Computed values

Calculations on the reaction Al(CH3CH(CH2)CH3)2(iPr-amd)* → Al(CH3CH(CH2)CH3)2* + iPr-amd* on Al-terminated θ-CuAl2(001) (iPr-amd: N,N'-diisopropylacetamidinate) with harmonic transition-state theory on RPBE//rev-vdW-DF2 (remark: the reactant is unbound in this method, so this means little) yield a log10 k_fwd (s⁻¹) at 200 °C of -0.8, a log10 k_fwd (s⁻¹) at 300 °C of 1.2 and a log10 k_fwd (s⁻¹) at 400 °C of 2.6.

Calculations on the elementary step CH3CH(CH3)NC(CH3)N* + O* → CH3C(CH3)NC(CH3)N* + OH* on Cu(111) with harmonic transition-state theory on r2SCAN+rVV10//rev-vdW-DF2 (remark: the same calculation in rev-vdW-DF2 missed its lab check on barriers) yield a base-10 logarithm of the per-site forward rate constant in s⁻¹ at 200 °C and unit coverages of 2.9, a base-10 logarithm of the per-site forward rate constant in s⁻¹ at 300 °C and unit coverages of 4.7, a base-10 logarithm of the per-site forward rate constant in s⁻¹ at 400 °C and unit coverages of 5.9 and a log10 of the backward rate constant in site⁻¹ s⁻¹ at 300 °C and unit coverages of 2.0.

Calculations on N2* → 2 N* on NH-precovered Mo(110) (12.5 NH/nm²) (supercell area of 1.12 nm²) with harmonic transition-state theory on rev-vdW-DF2 (remark: this method missed its lab check on clean surfaces' barriers; the layer rearranges into a higher form than its reference, and a lower one may exist) yield a log10 k_fwd (s⁻¹) at 200 °C of 0.9, a log10 k_fwd (s⁻¹) at 300 °C of 2.9, a log10 k_fwd (s⁻¹) at 400 °C of 4.2, a log10 of the backward rate constant in site⁻¹ s⁻¹ at 300 °C and unit coverages of -12.2 and a log₁₀ of the reaction probability per gas-surface collision at 300 °C, without blocking by the layer of -8.1.

With harmonic transition-state theory on r2SCAN+rVV10//rev-vdW-DF2, we obtain for AlCl3I* → AlCl3* + I* on Al/Sc-terminated Al3Sc(111) (remark: the same calculation in rev-vdW-DF2 missed its lab check on barriers) a log10 k_fwd (s⁻¹) at 200 °C of 10.3, a log10 k_fwd (s⁻¹) at 300 °C of 10.6, a log10 k_fwd (s⁻¹) at 400 °C of 10.9 and a log10 of the backward rate constant in site⁻¹ s⁻¹ at 300 °C and unit coverages of 4.0.

Calculations on the reaction HCN* → CH* + N* on Ni/Si-terminated NiSi(010) (axes b < a < c) with harmonic transition-state theory on optB88-vdW//rev-vdW-DF2 (remark: the same calculation in rev-vdW-DF2 missed its lab check on barriers) yield a log10 k_fwd (s⁻¹) at 200 °C of 1.5, a log10 k_fwd (s⁻¹) at 300 °C of 3.5, a log10 k_fwd (s⁻¹) at 400 °C of 4.9, a log10 of the backward rate constant in site⁻¹ s⁻¹ at 300 °C and unit coverages of -3.3 and a log10 γ at 300 °C, γ = reaction probability per gas-surface collision of 0.0.

Calculations on cyclo[CCHCH(O)CHCHCH](ads) + O(ads) → cyclo[CCCH(O)CHCHCH](ads) + OH(ads) on Ru(10-15) with harmonic transition-state theory on optB88-vdW//rev-vdW-DF2 (remark: the same calculation in rev-vdW-DF2 missed its lab check on barriers) yield a base-10 logarithm of the per-site forward rate constant in s⁻¹ at 200 °C and unit coverages of -0.1, a base-10 logarithm of the per-site forward rate constant in s⁻¹ at 300 °C and unit coverages of 2.3, a base-10 logarithm of the per-site forward rate constant in s⁻¹ at 400 °C and unit coverages of 4.0 and a log10 of the backward rate constant in site⁻¹ s⁻¹ at 300 °C and unit coverages of 1.7.

Calculations on the fragmentation of surface-bound Ta(CH3O)5 into surface-bound Ta(CH3O)4 and CH3O on aluminum-terminated Al3Ta(110) with 17.2 predeposited aluminum atoms per square nanometer (supercell area of 1.86 nm²) with harmonic transition-state theory on r2SCAN+rVV10//rev-vdW-DF2 (remark: the same calculation in rev-vdW-DF2 missed its lab check on clean surfaces' barriers; the barrier may be too high, as the path starts above the reactants' lowest state; may be too fast, as any rise to the separated fragments isn't counted) yield a log10 k_fwd (s⁻¹) at 200 °C of 2.0, a log10 k_fwd (s⁻¹) at 300 °C of 3.6, a log10 k_fwd (s⁻¹) at 400 °C of 4.7 and a log10 γ at 300 °C, γ = reaction probability per gas-surface collision of 0.0.

Calculations on the surface reaction BNB_ads → BN_ads + B_ads on single-crystal Ir(211) with harmonic transition-state theory on optB88-vdW//rev-vdW-DF2 (remark: the same calculation in rev-vdW-DF2 missed its lab check on barriers) yield a log10 k_fwd (s⁻¹) at 200 °C of -1.3, a log10 k_fwd (s⁻¹) at 300 °C of 1.2, a log10 k_fwd (s⁻¹) at 400 °C of 2.9 and a log10 of the backward rate constant in site⁻¹ s⁻¹ at 300 °C and unit coverages of -2.9.

Calculations on the reaction SiBrCH3* → SiCH3* + Br* on Si-terminated TaSi2(10-12) with harmonic transition-state theory on RPBE//rev-vdW-DF2 yield a log10 k_fwd (s⁻¹) at 200 °C of 9.2, a log10 k_fwd (s⁻¹) at 300 °C of 9.8, a log10 k_fwd (s⁻¹) at 400 °C of 10.2 and a log10 of the backward rate constant in site⁻¹ s⁻¹ at 300 °C and unit coverages of 4.4.

With harmonic transition-state theory on RPBE//rev-vdW-DF2, we obtain for the reaction chain-C6* → CCCC* + C2* on Si-terminated tetragonal WSi2(112) (chain-C6: a chain of bare carbon atoms) a log10 k_fwd (s⁻¹) at 200 °C of -9.2, a log10 k_fwd (s⁻¹) at 300 °C of -5.0, a log10 k_fwd (s⁻¹) at 400 °C of -2.1 and a log10 of the backward rate constant in site⁻¹ s⁻¹ at 300 °C and unit coverages of 4.2.

Calculations on loss of one N atom from adsorbed CH3N to the surface, forming CH3* and N*, on Si-terminated Mo5Si3(110) with harmonic transition-state theory on rev-vdW-DF2 (remark: this method missed its lab check on barriers) yield a log10 k_fwd (s⁻¹) at 200 °C of -9.7, a log10 k_fwd (s⁻¹) at 300 °C of -5.6, a log10 k_fwd (s⁻¹) at 400 °C of -2.7 and a log10 of the backward rate constant in site⁻¹ s⁻¹ at 300 °C and unit coverages of -4.7.

With harmonic transition-state theory on rev-vdW-DF2, we obtain for *Mo(NH)Br → *Mo(HBr)N on β-Mo2N(001) (Mo/N termination) (remark: this method missed its lab check on barriers; a lower path, on which other bonds change too, may exist; only an estimate, as no saddle converged) a log10 k_fwd (s⁻¹) at 200 °C of -14.0, a log10 k_fwd (s⁻¹) at 300 °C of -9.1, a log10 k_fwd (s⁻¹) at 400 °C of -5.7 and a decadic logarithm of the backward rate coefficient in s⁻¹ at 300 °C of 10.6.

Calculations on the reaction Ti(C6H6)2* → Ti(cyclo[CCHCHCHCHCH])(C6H6)* + H* on Si-terminated C54-TiSi2(111) precovered with 15.4 Si per nm² (1.82 nm² cell) with harmonic transition-state theory on r2SCAN+rVV10//rev-vdW-DF2 (remark: the same calculation in rev-vdW-DF2 missed its lab check on clean surfaces' barriers; the surface itself rearranges; the barrier may be too high, as the path starts above the reactants' lowest state; the layer is metastable; the barrier may be too low, as DFT didn't follow the whole path) yield a log10 k_fwd (s⁻¹) at 200 °C of 5.8, a log10 k_fwd (s⁻¹) at 300 °C of 7.0 and a log10 k_fwd (s⁻¹) at 400 °C of 7.8.

With harmonic transition-state theory on RPBE//rev-vdW-DF2, we obtain for the surface reaction Ta(NH2)I* → TaI* + NH2* on the N termination of ε-phase TaN(10-11) a log10 k_fwd (s⁻¹) at 200 °C of 5.8, a log10 k_fwd (s⁻¹) at 300 °C of 7.1, a log10 k_fwd (s⁻¹) at 400 °C of 7.9 and a log10 of the backward rate constant in site⁻¹ s⁻¹ at 300 °C and unit coverages of 6.7.

Calculations on the reaction CH2CNH* → CHCNH* + H* on Rh(111) with harmonic transition-state theory on optB88-vdW//rev-vdW-DF2 (remark: the same calculation in rev-vdW-DF2 missed its lab check on barriers) yield a log10 k_fwd (s⁻¹) at 200 °C of 6.3, a log10 k_fwd (s⁻¹) at 300 °C of 7.5, a log10 k_fwd (s⁻¹) at 400 °C of 8.4, a log10 of the backward rate constant in site⁻¹ s⁻¹ at 300 °C and unit coverages of 7.9 and a log10 γ at 300 °C, γ = reaction probability per gas-surface collision of 0.0.

Calculations on B2* → 2 B* on Al/Co-terminated CoAl(110) with harmonic transition-state theory on rev-vdW-DF2 (remark: this method missed its lab check on barriers; the surface itself rearranges; the saddle has no imaginary mode on a rigid slab) yield a log10 k_fwd (s⁻¹) at 200 °C of 11.5, a log10 k_fwd (s⁻¹) at 300 °C of 11.9 and a log10 k_fwd (s⁻¹) at 400 °C of 12.1.

Calculations on the reaction MoO(OH)* + H* → MoO* + H2O* on Mo/Si-terminated tetragonal MoSi2(110) with harmonic transition-state theory on optB88-vdW//rev-vdW-DF2 (remark: the same calculation in rev-vdW-DF2 missed its lab check on barriers; the saddle is only one stage's, and another may be higher; DFT didn't follow the whole path) yield a base-10 logarithm of the per-site forward rate constant in s⁻¹ at 200 °C and unit coverages of -8.8, a base-10 logarithm of the per-site forward rate constant in s⁻¹ at 300 °C and unit coverages of -5.0, a base-10 logarithm of the per-site forward rate constant in s⁻¹ at 400 °C and unit coverages of -2.3 and a log10 of the backward rate constant in site⁻¹ s⁻¹ at 300 °C and unit coverages of 10.1.

With harmonic transition-state theory on rev-vdW-DF2, we obtain for Al(C2H5)2* + RhCl(CO)2* → Al(C2H5)2Cl* + Rh(CO)2* on RhAl(110) (Al/Rh termination) (remark: this method missed its lab check on barriers) a base-10 logarithm of the per-site forward rate constant in s⁻¹ at 200 °C and unit coverages of 11.7, a base-10 logarithm of the per-site forward rate constant in s⁻¹ at 300 °C and unit coverages of 12.2, a base-10 logarithm of the per-site forward rate constant in s⁻¹ at 400 °C and unit coverages of 12.5 and a log10 of the backward rate constant in site⁻¹ s⁻¹ at 300 °C and unit coverages of 5.3.

With harmonic transition-state theory on rev-vdW-DF2, we obtain for the reaction SiH2I2* → SiHI2* + H* on Si-terminated CoSi2(111) precovered with 4.0 (Cp) per nm² (1.49 nm² cell) (remark: this method missed its lab check on clean surfaces' barriers) a log10 k_fwd (s⁻¹) at 200 °C of 4.4, a log10 k_fwd (s⁻¹) at 300 °C of 5.9, a log10 k_fwd (s⁻¹) at 400 °C of 6.9 and a log₁₀ of the reaction probability per gas-surface collision at 300 °C, without blocking by the layer of -6.4.

Calculations on the reaction Ni(cyclo[CCHCHCHCH])* → Ni* + cyclo[CCHCHCHCH]* on Ni(111) with harmonic transition-state theory on optB88-vdW//rev-vdW-DF2 (remark: the same calculation in rev-vdW-DF2 missed its lab check on barriers; the saddle has no imaginary mode on a rigid slab) yield a log10 k_fwd (s⁻¹) at 200 °C of 4.4, a log10 k_fwd (s⁻¹) at 300 °C of 5.9, a log10 k_fwd (s⁻¹) at 400 °C of 6.9 and a log10 of the backward rate constant in site⁻¹ s⁻¹ at 300 °C and unit coverages of 12.2.

Calculations on Hf(NH)I2* dissociation into HfI2* and NH* on the Hf/N-terminated HfN(100) surface with harmonic transition-state theory on r2SCAN+rVV10//rev-vdW-DF2 (remark: the same calculation in rev-vdW-DF2 missed its lab check on barriers; the program warned about an electronic state) yield a log10 k_fwd (s⁻¹) at 200 °C of -11.6, a log10 k_fwd (s⁻¹) at 300 °C of -7.3, a log10 k_fwd (s⁻¹) at 400 °C of -4.2 and a log10 of the backward rate constant in site⁻¹ s⁻¹ at 300 °C and unit coverages of 7.2.

With harmonic transition-state theory on rev-vdW-DF2, we obtain for CH3C(C)CH3* → CH3C(C)CH2* + H* on Al/Ni-terminated NiAl(110) (remark: this method missed its lab check on barriers; the surface itself rearranges) a log10 k_fwd (s⁻¹) at 200 °C of 0.4, a log10 k_fwd (s⁻¹) at 300 °C of 2.3, a log10 k_fwd (s⁻¹) at 400 °C of 3.6 and a log10 of the backward rate constant in site⁻¹ s⁻¹ at 300 °C and unit coverages of 6.7.

Calculations on the reaction Ni(CH3NC(CH3)NCH2)(Me-amd)* → Ni(Me-amd)* + CH3NC(CH3)NCH2* on Ni-terminated δ-Ni2Si(100) (axes b < a < c) (Me-amd: N,N'-dimethylacetamidinate) with harmonic transition-state theory on RPBE//rev-vdW-DF2 yield a log10 k_fwd (s⁻¹) at 200 °C of 13.0, a log10 k_fwd (s⁻¹) at 300 °C of 13.1, a log10 k_fwd (s⁻¹) at 400 °C of 13.1 and a log10 of the backward rate constant in site⁻¹ s⁻¹ at 300 °C and unit coverages of 8.6.

With harmonic transition-state theory on rev-vdW-DF2, we obtain for the reaction of adsorbed TiBr2 with adsorbed H to form adsorbed TiBr and adsorbed HBr on the Al-terminated (110) facet of Al3Ti (remark: this method missed its lab check on barriers) a base-10 logarithm of the per-site forward rate constant in s⁻¹ at 200 °C and unit coverages of -9.8, a base-10 logarithm of the per-site forward rate constant in s⁻¹ at 300 °C and unit coverages of -5.7 and a base-10 logarithm of the per-site forward rate constant in s⁻¹ at 400 °C and unit coverages of -2.8.

Calculations on the reaction CH3CH2OH* → CH3CHOH* + H* on Co(0001) with harmonic transition-state theory on r2SCAN+rVV10//rev-vdW-DF2 (remark: the same calculation in rev-vdW-DF2 missed its lab check on barriers) yield a log10 k_fwd (s⁻¹) at 200 °C of 4.0, a log10 k_fwd (s⁻¹) at 300 °C of 5.4, a log10 k_fwd (s⁻¹) at 400 °C of 6.4, a log10 of the backward rate constant in site⁻¹ s⁻¹ at 300 °C and unit coverages of 5.8 and a log10 γ at 300 °C, γ = reaction probability per gas-surface collision of -4.3.